First-principles data

According to r2SCAN meta-GGA, Cu2AgAl in Pmmn has a real part of the dielectric constant at a wavelength of 633 nm of -15 and an Im(ε) at 633 nm of 5.3.

According to r2SCAN meta-GGA, Zr3GeO in Cmcm, #63 has a real part of the dielectric constant at a wavelength of 633 nm of 4.0 and an Im(ε) at 633 nm of 19.

At the r2SCAN meta-GGA level, LuScIn in P63/mmc shows a real part of the dielectric constant at a wavelength of 633 nm of -3.2 and an Im(ε) at 633 nm of 17.

According to r2SCAN meta-GGA, Zr3Ru4Zn in P4/mmm has a real part of the dielectric constant at a wavelength of 633 nm of 7.6 and an Im(ε) at 633 nm of 23.